Simulation summary

Crystal, Symmetry, System, Functional, Result
Ni5PdAl2, I4/mmm, -, HSE06, "near-Fermi-level density of states (DOS, window half-width ≈ 0.2 eV) 0.216 states/eV per atom; spin polarisation in the vicinity of the Fermi level 9.35 %; maximum site-projected spin moment 0.624 μ_B"
CuZnGa2, Cmcm, "ε_biax = -3% in the (010) plane, all other strains zero", PBEsol, calculated band-gap energy 0.00 eV